Within r²SCANh, chalcopyrite AgGaS₂ [I-42d, no. 122] is found to have a calculated band gap of 2.26 eV. Measurements on it find a band gap of 2.7 eV (300 K, thermal gap).
Li₂N₅Ti₂V [C2/c, no. 15] was studied in DFT-r2SCAN, where its calculated band gap equals 0.40 eV.
Within DFT-r2SCAN, Cu₅NbO₄ [Immm, no. 71] is found to have a calculated band gap of 0.00 eV.
Within r²SCAN+rVV10, BiC₂CuO₆ [P3₁21, no. 152] is found to have a calculated band gap of 2.01 eV.
AuInO₄Zn₂ [P-6m2, no. 187] was studied in DFT-HSE06, where its calculated band gap equals 0.88 eV.
Within r²SCAN+U+rVV10, MnWO4(SeO3) [P-3] is found to have a calculated band gap of 1.80 eV.
Within DFT-PBEsol, Ta5AuC4 [P63/mmc] is found to have a calculated band gap of 0.00 eV.
Ga₂GeTe₄ [P1, no. 1] was studied in r²SCAN+rVV10, where its calculated band gap equals 0.62 eV.
O₂Zr [P3, no. 143] was studied in DFT-HSE06, where its calculated band gap equals 4.83 eV. When O2Zr (phase not stated) is measured, the band gap is 5.8 eV.
Within r²SCANh, NbO₂ [P-4, no. 81] is found to have a calculated band gap of 0.87 eV. Experimentally, NbO2 (I41/a) has a band gap of 0.88 eV.
Within DFT-r2SCAN, Rb8Sr6Lu6SnTe7O42 [R-3] is found to have a calculated band gap of 2.25 eV.
perovskite GdO₃Sc was studied in DFT-r2SCAN, where its calculated band gap equals 4.51 eV.
Si₃V₂Zn [P-1, no. 2] was studied in DFT-r2SCAN, where its calculated band gap equals 0.00 eV.
GeS₁₀Sn₄ [R-3m, no. 166] was studied in DFT-HSE06, where its calculated band gap equals 1.30 eV.
Within GW (G0W0@r²SCAN), S₃Tm₂ [P6₃/mcm, no. 193] (start: r²SCAN) (remark: 4f levels left out) is found to have a calculated band gap of 2.81 eV. Measurements on S3Tm2 (cubic) find a band gap of 2.43 eV.
CsCuS [Cmcm, no. 63] was studied in r²SCAN+rVV10, where its calculated band gap equals 1.68 eV.